Computed values

formula	symmetry	functional	mean atomic volume [Å³/atom]
ordered Ta0.5Nb2.5Fe	I4/mmm, #139	GGA-PBEsol	15.8
SrSn2	Pnma, #62	r2SCAN meta-GGA	33.4